Relaxed structures from a DFT study of interstitial V at the Lomer edge dislocation in Si (Fd-3m)

They can include metastable forms and reference structures, such as a clean host or a free molecule. Learned potentials proposed many of the starting structures, and made any amorphous part.

The defect in the dipole's cell (Si560V, charge +1, net moment 4 μB), relaxed in r2SCAN:
561
Lattice="19.118 -19.3038 -1.9265 19.1181 19.3038 1.9234 0 0 15.3992" pbc="T T T"
Si 19.194 -17.25 -0.001
Si 21.212 -15.867 -0.002
Si 17.384 -15.842 -0.001
Si 15.894 -11.68 0.001
Si 19.627 -11.741 -0.001
Si 23.468 -11.734 -0.002
Si 12.129 -11.537 0.022
Si 25.448 -10.37 -0.002
Si 10.19 -10.286 -0.003
Si 14.058 -10.283 0.004
Si 17.784 -10.318 -0.001
Si 21.551 -10.346 -0.002
Si 8.273 -6.467 0.001
Si 12.114 -6.47 -0.001
Si 15.826 -6.309 -0.001
Si 19.53 -6.195 -0.002
Si 23.395 -6.167 -0.002
Si 27.35 -6.037 -0.002
Si 31.275 -6.037 -0.002
Si 10.195 -5.235 -0.001
Si 6.49 -5.019 0
Si 13.899 -5.022 -0.001
Si 17.579 -4.815 -0.002
Si 21.395 -4.807 -0.002
Si 25.29 -4.741 -0.002
Si 33.337 -4.741 -0.002
Si 29.313 -4.576 -0.002
Si 9.004 -1.242 -0.001
Si 11.386 -1.243 0
Si 5.411 -0.764 0
Si 14.978 -0.764 -0.001
Si 1.54 -0.709 0
Si 18.848 -0.709 -0.001
Si 22.717 -0.669 -0.001
Si 35.905 -0.669 -0.003
Si 31.97 -0.558 -0.002
Si 26.634 -0.544 -0.002
Si 18.85 -18.593 1.924
Si 17.577 -14.487 1.924
Si 21.393 -14.497 1.923
Si 19.53 -13.108 1.923
Si 23.394 -13.136 1.922
Si 15.826 -12.992 1.925
Si 10.191 -9.008 1.926
Si 14.052 -9.003 1.929
Si 17.783 -8.983 1.924
Si 21.55 -8.956 1.923
Si 25.448 -8.935 1.923
Si 29.311 -8.927 1.923
Si 8.261 -7.742 1.925
Si 12.125 -7.745 1.923
Si 15.896 -7.619 1.925
Si 19.628 -7.562 1.923
Si 23.469 -7.57 1.923
Si 27.375 -7.484 1.923
Si 10.195 -3.99 1.924
Si 6.584 -3.719 1.925
Si 13.806 -3.72 1.924
Si 17.389 -3.46 1.923
Si 21.215 -3.437 1.923
Si 25.161 -3.343 1.921
Si 33.465 -3.344 1.923
Si 29.314 -3.115 1.923
Si 8.507 -2.475 1.924
Si 11.884 -2.476 1.924
Si 4.987 -2.096 1.925
Si 15.403 -2.097 1.923
Si 19.199 -2.052 1.923
Si 23.056 -2.02 1.924
Si 35.569 -2.02 1.923
Si 27.06 -1.895 1.923
Si 31.567 -1.9 1.925
Si 7.939 1.896 1.924
Si 12.451 1.896 1.924
Si 3.936 2.022 1.925
Si 16.453 2.022 1.924
Si 20.31 2.053 1.923
Si 24.096 2.091 1.922
Si 34.515 2.097 1.921
Si 30.993 2.471 1.923
Si 10.194 3.111 1.924
Si 6.043 3.343 1.924
Si 14.345 3.344 1.924
Si 18.294 3.439 1.924
Si 22.111 3.473 1.927
Si 25.678 3.729 1.931
Si 32.917 3.723 1.928
Si 29.311 3.996 1.93
Si 8.257 7.483 1.924
Si 12.13 7.483 1.924
Si 16.036 7.571 1.925
Si 19.873 7.568 1.927
Si 23.599 7.649 1.948
Si 27.38 7.745 1.937
Si 10.193 8.927 1.924
Si 14.056 8.935 1.924
Si 17.95 8.962 1.925
Si 21.707 9.003 1.93
Si 25.456 9.015 1.919
Si 23.682 12.997 1.924
Si 16.111 13.137 1.924
Si 19.975 13.112 1.924
Si 18.111 14.499 1.924
Si 21.927 14.49 1.924
Si 27.609 2.394 2.002
Si 19.2 -17.249 3.848
Si 21.216 -15.866 3.848
Si 17.391 -15.842 3.848
Si 15.893 -11.679 3.849
Si 19.626 -11.741 3.848
Si 23.467 -11.734 3.847
Si 12.12 -11.559 3.848
Si 25.448 -10.37 3.848
Si 14.047 -10.297 3.847
Si 17.783 -10.318 3.848
Si 21.55 -10.346 3.847
Si 12.114 -6.47 3.848
Si 19.53 -6.195 3.848
Si 23.395 -6.167 3.847
Si 27.349 -6.037 3.848
Si 31.274 -6.037 3.848
Si 10.194 -5.236 3.849
Si 6.49 -5.02 3.849
Si 13.899 -5.022 3.848
Si 17.579 -4.815 3.849
Si 21.395 -4.807 3.848
Si 25.289 -4.74 3.847
Si 33.335 -4.74 3.848
Si 29.312 -4.576 3.848
Si 9.005 -1.242 3.849
Si 11.387 -1.243 3.849
Si 5.412 -0.764 3.85
Si 14.978 -0.764 3.848
Si 1.541 -0.709 3.85
Si 18.849 -0.708 3.848
Si 22.721 -0.667 3.848
Si 35.907 -0.668 3.847
Si 31.974 -0.554 3.849
Si 7.546 0.546 3.849
Si 12.844 0.546 3.849
Si 3.604 0.669 3.85
Si 16.787 0.669 3.849
Si 20.66 0.711 3.848
Si 24.532 0.765 3.85
Si 34.1 0.766 3.848
Si 10.194 4.572 3.849
Si 6.169 4.741 3.849
Si 14.218 4.741 3.849
Si 18.11 4.809 3.849
Si 8.231 6.035 3.849
Si 12.156 6.036 3.849
Si 16.11 6.168 3.849
Si 31.227 6.462 3.848
Si 25.459 10.296 3.848
Si 14.057 10.369 3.849
Si 16.035 11.736 3.85
Si 23.613 11.683 3.847
Si 12.13 11.82 3.85
Si 22.118 15.846 3.848
Si 18.292 15.869 3.849
Si 20.308 17.252 3.848
Si 10.194 -10.288 3.851
Si 8.273 -6.468 3.851
Si 15.826 -6.309 3.851
Si 26.648 -0.559 3.852
Si 28.152 1.194 3.912
Si 30.526 1.24 3.86
Si 21.918 4.821 3.852
Si 25.611 5.032 3.855
Si 33.016 5.024 3.85
Si 29.293 5.242 3.856
Si 19.971 6.201 3.851
Si 23.674 6.308 3.85
Si 27.384 6.483 3.864
Si 21.718 10.331 3.855
Si 17.953 10.351 3.85
Si 19.873 11.749 3.852
Si 18.85 -18.593 5.773
Si 17.58 -14.486 5.773
Si 21.394 -14.496 5.773
Si 19.531 -13.107 5.773
Si 23.395 -13.136 5.772
Si 15.83 -12.991 5.774
Si 10.195 -9.006 5.774
Si 14.045 -9.014 5.773
Si 17.782 -8.983 5.773
Si 21.549 -8.956 5.772
Si 25.447 -8.936 5.773
Si 29.311 -8.927 5.772
Si 8.262 -7.744 5.774
Si 12.127 -7.744 5.774
Si 15.891 -7.626 5.773
Si 19.627 -7.561 5.773
Si 23.469 -7.57 5.772
Si 27.374 -7.485 5.773
Si 10.195 -3.99 5.774
Si 6.584 -3.719 5.774
Si 13.806 -3.721 5.773
Si 17.391 -3.458 5.772
Si 21.216 -3.436 5.772
Si 25.159 -3.347 5.773
Si 33.463 -3.342 5.773
Si 29.314 -3.117 5.774
Si 8.507 -2.475 5.774
Si 11.884 -2.476 5.774
Si 4.986 -2.097 5.775
Si 15.403 -2.098 5.773
Si 19.2 -2.051 5.773
Si 23.057 -2.02 5.773
Si 35.567 -2.018 5.772
Si 27.059 -1.906 5.778
Si 31.567 -1.897 5.775
Si 7.939 1.896 5.774
Si 12.45 1.896 5.774
Si 3.938 2.022 5.774
Si 16.451 2.022 5.773
Si 20.306 2.053 5.773
Si 24.095 2.096 5.773
Si 34.524 2.099 5.772
Si 27.618 2.484 5.79
Si 31.008 2.483 5.78
Si 10.194 3.111 5.774
Si 6.044 3.343 5.774
Si 14.345 3.344 5.774
Si 18.291 3.439 5.774
Si 22.112 3.463 5.774
Si 25.691 3.718 5.775
Si 32.93 3.725 5.775
Si 29.312 3.989 5.778
Si 8.257 7.483 5.774
Si 12.13 7.483 5.774
Si 16.037 7.57 5.774
Si 19.875 7.567 5.775
Si 23.612 7.625 5.774
Si 27.377 7.759 5.784
Si 10.193 8.927 5.774
Si 14.057 8.934 5.774
Si 17.952 8.96 5.775
Si 21.721 8.986 5.773
Si 25.451 9.015 5.775
Si 23.682 12.996 5.772
Si 16.11 13.139 5.774
Si 19.974 13.113 5.776
Si 18.11 14.5 5.775
Si 21.928 14.489 5.773
Si 19.2 -17.25 7.698
Si 21.216 -15.866 7.697
Si 17.391 -15.842 7.697
Si 15.894 -11.679 7.699
Si 19.627 -11.74 7.698
Si 23.467 -11.734 7.697
Si 12.121 -11.559 7.7
Si 25.448 -10.371 7.698
Si 10.194 -10.288 7.698
Si 14.047 -10.297 7.7
Si 17.783 -10.318 7.699
Si 21.55 -10.346 7.698
Si 8.274 -6.468 7.698
Si 12.114 -6.47 7.699
Si 15.826 -6.309 7.696
Si 19.53 -6.194 7.698
Si 23.394 -6.169 7.697
Si 27.349 -6.038 7.698
Si 31.275 -6.038 7.697
Si 10.195 -5.235 7.699
Si 6.49 -5.019 7.699
Si 13.899 -5.022 7.699
Si 17.579 -4.815 7.697
Si 21.396 -4.806 7.698
Si 25.287 -4.744 7.698
Si 33.335 -4.74 7.697
Si 29.314 -4.579 7.698
Si 9.005 -1.242 7.698
Si 11.386 -1.243 7.699
Si 5.412 -0.764 7.699
Si 14.978 -0.764 7.698
Si 1.541 -0.709 7.699
Si 18.848 -0.709 7.698
Si 22.719 -0.667 7.698
Si 35.905 -0.666 7.697
Si 26.658 -0.55 7.698
Si 31.966 -0.546 7.697
Si 7.546 0.546 7.699
Si 12.844 0.546 7.699
Si 3.604 0.669 7.699
Si 16.786 0.669 7.698
Si 20.658 0.711 7.698
Si 24.528 0.764 7.698
Si 34.098 0.767 7.697
Si 28.126 1.23 7.697
Si 30.507 1.24 7.698
Si 10.194 4.572 7.699
Si 6.169 4.741 7.699
Si 14.218 4.741 7.699
Si 18.11 4.809 7.698
Si 21.923 4.82 7.698
Si 25.603 5.027 7.698
Si 33.02 5.029 7.697
Si 29.312 5.244 7.698
Si 8.232 6.035 7.699
Si 12.156 6.035 7.699
Si 16.109 6.168 7.699
Si 19.972 6.199 7.698
Si 23.675 6.312 7.698
Si 27.388 6.471 7.698
Si 31.234 6.473 7.697
Si 21.724 10.322 7.698
Si 25.454 10.301 7.698
Si 14.057 10.369 7.699
Si 17.953 10.351 7.699
Si 16.035 11.736 7.699
Si 19.877 11.742 7.698
Si 23.61 11.686 7.698
Si 12.13 11.819 7.699
Si 22.119 15.844 7.698
Si 18.29 15.871 7.698
Si 20.309 17.251 7.698
Si 18.85 -18.593 9.622
Si 17.577 -14.487 9.622
Si 21.393 -14.497 9.623
Si 19.53 -13.108 9.622
Si 23.394 -13.136 9.622
Si 15.826 -12.992 9.623
Si 10.191 -9.008 9.623
Si 14.052 -9.002 9.617
Si 17.783 -8.983 9.623
Si 21.55 -8.956 9.623
Si 25.448 -8.936 9.622
Si 29.311 -8.928 9.622
Si 8.262 -7.741 9.624
Si 12.125 -7.745 9.624
Si 15.897 -7.618 9.621
Si 19.628 -7.561 9.623
Si 23.469 -7.57 9.623
Si 27.374 -7.485 9.622
Si 10.195 -3.99 9.623
Si 6.584 -3.718 9.624
Si 13.806 -3.72 9.623
Si 17.389 -3.46 9.623
Si 21.215 -3.436 9.624
Si 25.159 -3.346 9.622
Si 33.464 -3.343 9.622
Si 29.314 -3.117 9.621
Si 8.507 -2.475 9.623
Si 11.884 -2.476 9.624
Si 4.986 -2.096 9.624
Si 15.403 -2.097 9.623
Si 19.199 -2.052 9.623
Si 23.057 -2.02 9.623
Si 35.568 -2.02 9.621
Si 27.059 -1.906 9.617
Si 31.567 -1.898 9.62
Si 7.939 1.896 9.624
Si 12.45 1.896 9.624
Si 3.938 2.022 9.624
Si 16.451 2.022 9.623
Si 20.306 2.053 9.623
Si 24.095 2.096 9.623
Si 34.524 2.099 9.621
Si 27.618 2.484 9.604
Si 31.008 2.483 9.615
Si 10.194 3.111 9.624
Si 6.044 3.343 9.624
Si 14.344 3.344 9.624
Si 18.29 3.439 9.623
Si 22.112 3.463 9.622
Si 25.691 3.718 9.621
Si 32.93 3.724 9.619
Si 29.312 3.989 9.618
Si 8.257 7.483 9.624
Si 12.13 7.483 9.624
Si 16.036 7.57 9.624
Si 19.875 7.567 9.622
Si 23.612 7.625 9.622
Si 27.378 7.759 9.612
Si 10.193 8.927 9.624
Si 14.057 8.934 9.624
Si 17.952 8.96 9.623
Si 21.721 8.986 9.623
Si 25.452 9.016 9.621
Si 23.682 12.996 9.624
Si 16.11 13.138 9.623
Si 19.974 13.113 9.621
Si 18.109 14.5 9.622
Si 21.928 14.489 9.624
Si 19.194 -17.25 11.548
Si 21.212 -15.867 11.547
Si 17.384 -15.842 11.547
Si 15.894 -11.68 11.546
Si 19.627 -11.741 11.547
Si 23.467 -11.734 11.547
Si 12.129 -11.537 11.526
Si 25.448 -10.37 11.547
Si 14.058 -10.282 11.543
Si 17.784 -10.318 11.548
Si 21.55 -10.346 11.547
Si 8.273 -6.467 11.548
Si 12.115 -6.469 11.548
Si 15.826 -6.309 11.548
Si 19.53 -6.194 11.548
Si 23.396 -6.167 11.548
Si 27.349 -6.037 11.547
Si 31.275 -6.037 11.547
Si 10.195 -5.235 11.549
Si 6.49 -5.019 11.549
Si 13.899 -5.021 11.548
Si 17.579 -4.815 11.548
Si 21.395 -4.807 11.548
Si 25.289 -4.74 11.548
Si 33.336 -4.74 11.547
Si 29.312 -4.577 11.547
Si 9.005 -1.242 11.548
Si 11.386 -1.243 11.549
Si 5.412 -0.764 11.549
Si 14.978 -0.764 11.548
Si 1.541 -0.709 11.549
Si 18.849 -0.709 11.549
Si 22.721 -0.667 11.549
Si 35.907 -0.668 11.546
Si 26.648 -0.559 11.543
Si 31.974 -0.555 11.546
Si 7.546 0.546 11.549
Si 12.844 0.546 11.549
Si 3.604 0.669 11.549
Si 16.787 0.669 11.548
Si 20.659 0.711 11.547
Si 24.532 0.765 11.546
Si 34.101 0.765 11.545
Si 28.152 1.194 11.482
Si 30.526 1.24 11.536
Si 10.194 4.572 11.549
Si 6.168 4.741 11.549
Si 14.218 4.741 11.549
Si 18.11 4.809 11.548
Si 21.918 4.821 11.544
Si 25.612 5.032 11.541
Si 33.016 5.024 11.544
Si 29.293 5.242 11.539
Si 8.231 6.035 11.549
Si 12.155 6.036 11.549
Si 16.109 6.168 11.549
Si 19.97 6.201 11.546
Si 23.674 6.308 11.545
Si 27.385 6.483 11.532
Si 31.227 6.463 11.547
Si 21.718 10.331 11.541
Si 25.459 10.297 11.548
Si 14.057 10.369 11.549
Si 17.952 10.351 11.547
Si 16.034 11.736 11.548
Si 19.873 11.749 11.545
Si 23.613 11.683 11.549
Si 12.13 11.819 11.549
Si 22.118 15.846 11.548
Si 18.292 15.869 11.548
Si 20.308 17.252 11.548
Si 10.19 -10.286 11.551
Si 27.609 2.395 13.392
Si 23.599 7.65 13.446
Si 18.848 -18.593 13.473
Si 17.582 -14.489 13.472
Si 21.394 -14.497 13.472
Si 19.532 -13.107 13.472
Si 23.395 -13.136 13.472
Si 15.834 -12.99 13.473
Si 10.192 -9.005 13.474
Si 14.049 -9.006 13.473
Si 17.782 -8.983 13.473
Si 21.55 -8.956 13.472
Si 25.448 -8.935 13.472
Si 29.311 -8.927 13.472
Si 8.261 -7.74 13.474
Si 12.126 -7.743 13.473
Si 15.894 -7.621 13.473
Si 19.627 -7.562 13.472
Si 23.469 -7.57 13.472
Si 27.375 -7.484 13.472
Si 10.195 -3.99 13.474
Si 6.584 -3.719 13.474
Si 13.806 -3.721 13.473
Si 17.389 -3.459 13.473
Si 21.215 -3.437 13.473
Si 25.161 -3.342 13.474
Si 33.465 -3.344 13.472
Si 29.314 -3.115 13.472
Si 8.507 -2.475 13.473
Si 11.884 -2.476 13.474
Si 4.987 -2.096 13.474
Si 15.403 -2.097 13.473
Si 19.199 -2.052 13.473
Si 23.056 -2.02 13.473
Si 35.569 -2.02 13.471
Si 27.061 -1.895 13.473
Si 31.567 -1.901 13.47
Si 7.939 1.896 13.474
Si 12.45 1.896 13.473
Si 3.936 2.022 13.474
Si 16.453 2.022 13.473
Si 20.309 2.052 13.473
Si 24.096 2.091 13.475
Si 34.515 2.096 13.472
Si 30.993 2.47 13.473
Si 10.194 3.111 13.474
Si 6.043 3.343 13.474
Si 14.345 3.344 13.473
Si 18.294 3.439 13.473
Si 22.11 3.472 13.469
Si 25.678 3.728 13.465
Si 32.917 3.722 13.466
Si 29.312 3.996 13.465
Si 8.256 7.483 13.474
Si 12.13 7.483 13.474
Si 16.036 7.571 13.473
Si 19.872 7.568 13.47
Si 27.38 7.745 13.459
Si 10.193 8.926 13.474
Si 14.056 8.935 13.473
Si 17.95 8.962 13.472
Si 21.706 9.003 13.466
Si 25.456 9.015 13.476
Si 23.681 12.998 13.472
Si 16.111 13.138 13.473
Si 19.975 13.112 13.472
Si 18.11 14.5 13.473
Si 21.927 14.49 13.473
Si 7.546 0.546 15.399
Si 12.844 0.546 15.398
Si 3.603 0.669 15.399
Si 16.787 0.669 15.398
Si 20.66 0.71 15.398
Si 24.525 0.766 15.398
Si 34.096 0.764 15.396
Si 28.147 1.204 15.397
Si 30.519 1.236 15.398
V 27.502 3.813 15.398
Si 10.193 4.572 15.399
Si 6.169 4.74 15.398
Si 14.216 4.741 15.399
Si 18.103 4.807 15.398
Si 21.892 4.812 15.398
Si 33.035 5.01 15.397
Si 25.47 5.11 15.398
Si 29.405 5.316 15.398
Si 8.231 6.035 15.399
Si 12.155 6.036 15.399
Si 16.106 6.169 15.399
Si 19.957 6.206 15.398
Si 23.574 6.384 15.397
Si 27.38 6.487 15.398
Si 31.314 6.531 15.397
Si 17.954 10.35 15.398
Si 21.72 10.329 15.398
Si 25.457 10.301 15.398
Si 14.057 10.369 15.398
Si 16.036 11.735 15.398
Si 19.875 11.747 15.398
Si 23.611 11.686 15.398
Si 12.13 11.819 15.399
Si 22.119 15.845 15.398
Si 18.292 15.869 15.398
Si 20.309 17.252 15.398
